First-principles data

Al₁₀TiTa [R-3], -1.5% (11-20) biaxial strain by EAM (force field) => E_strain 2.131 meV per atom, mean in-plane normal stress in the tension-positive convention -1.410 GPa
AlIn₄N₅ [Cm], -1.5% biaxial strain in (001), no Poisson relaxation by DFT (r2SCAN) => E_strain 7.603 meV per atom, mean in-plane normal stress in the tension-positive convention -5.477 GPa
Cs₆TeSO₈F₂ [F-43m], +3% (111) biaxial strain by DFT (r2SCAN) => E_strain 4.845 meV per atom, mean in-plane normal stress in the tension-positive convention 1.127 GPa
In₅GaAs₃Sb₃ [Pmm2], +1.2% [100] uniaxial strain by PET-OMat-S (machine-learned potential) => E_strain 0.831 meV per atom, uniaxial normal stress (compression negative) 0.694 GPa
Rh₃TiZr₂ [Immm], +3% [001] uniaxial strain by PET-OMat-S (machine-learned potential) => E_strain 6.586 meV per atom, uniaxial normal stress (compression negative) 4.048 GPa
CuAg₈ [C2/m], +4.5% (100) biaxial strain by GFN1-xTB (tight binding) => E_strain 24.67 meV per atom, mean in-plane normal stress in the tension-positive convention 3.916 GPa
Zn₃PbSSe₃ [Pmm2], +1.5% uniaxial deformation along [010], cell otherwise fixed by DFT-PBEsol => E_strain 1.051 meV per atom, uniaxial normal stress (compression negative) 1.059 GPa
Pt₄WMo [C2/m], -0.8% (100) biaxial strain by EAM (force field) => E_strain 1.624 meV per atom, mean in-plane normal stress in the tension-positive convention -2.118 GPa
AuPt₂Sr₆ [P-31m], -2.4% (0001) biaxial strain by optB88-vdW => E_strain 5.915 meV per atom, mean in-plane normal stress in the tension-positive convention -1.086 GPa
CaPS₃ [R-3], +3% [1-100] uniaxial strain by r2SCAN+D3(BJ) => E_strain 3.920 meV per atom, uniaxial normal stress (compression negative) 1.837 GPa
36H-silicon carbide, [0001]–[11-20] shear strain: +4.5% by DFT (r2SCAN) => E_strain 11.37 meV per atom, τ 7.814 GPa
HgCd₅S₃Te₃ [Cm], +1.6% biaxial strain in (001), no Poisson relaxation by DFT (r2SCAN) (remark: doubtful: two programs disagree under PBEsol) => E_strain 4.355 meV per atom
CoNi4 [I4/m], +1.5% shear strain between [110] and [001] by PET-OMat-S (machine-learned potential) => E_strain 1.028 meV per atom, τ 2.046 GPa
zirconium silicate [I4₁/amd], +2% biaxial strain in (110), no Poisson relaxation by SevenNet-0 (machine-learned potential) => E_strain 13.20 meV per atom, mean in-plane normal stress in the tension-positive convention 8.991 GPa
HfAg₂Rb₂Te₄ [C2/m], +2% biaxial strain in (001), no Poisson relaxation by DFT (r2SCAN) => E_strain 5.918 meV per atom, mean in-plane normal stress in the tension-positive convention 1.440 GPa
Rh₃Pu [Pm-3m], +3.6% (111) biaxial strain by PET-OMat-S (machine-learned potential) => E_strain 35.33 meV per atom, mean in-plane normal stress in the tension-positive convention 9.046 GPa
indium monoselenide [C2/m], +2% uniaxial deformation along [100], cell otherwise fixed by r2SCAN+D3(BJ) (remark: doubtful: it relaxed to a cell whose proportions differ from the given one's by over 8%) => E_strain 3.825 meV per atom, uniaxial normal stress (compression negative) 2.248 GPa
PbSrCu₂Lu₂S₆ [Amm2], +0.75% [100] uniaxial strain by DFT (r2SCAN) => E_strain 0.387 meV per atom, uniaxial normal stress (compression negative) 0.779 GPa
gold(III) chloride [P2₁/c], +3% (001) biaxial strain by rev-vdW-DF2 => E_strain 1.305 meV per atom, mean in-plane normal stress in the tension-positive convention 0.359 GPa
InCoTiHf [P4mm], +2% [110] uniaxial strain by SevenNet-l3i5 (machine-learned potential) => E_strain 1.695 meV per atom, uniaxial normal stress (compression negative) 1.539 GPa
ZrTeS2 [Pm], +3% biaxial strain in the (001) plane, other dimensions held by r2SCAN+D3(BJ) => E_strain 13.86 meV per atom, mean in-plane normal stress in the tension-positive convention 2.816 GPa
Ti2W2Co2NiPt [Cmmm], -0.5% biaxial strain in the (001) plane by SevenNet-0 (machine-learned potential) => E_strain 0.671 meV per atom, mean in-plane normal stress in the tension-positive convention -1.614 GPa
Rb2MgCdF6 [Fm-3m], +1% biaxial strain in the (001) plane by SevenNet-l3i5+D3(BJ) (machine-learned potential) => E_strain 1.262 meV per atom, mean in-plane normal stress in the tension-positive convention 1.269 GPa
Au₂KCsCl₈ [C2], [010]–[001] shear strain: +3% by DFT (r2SCAN) => E_strain 0.737 meV per atom, τ 0.254 GPa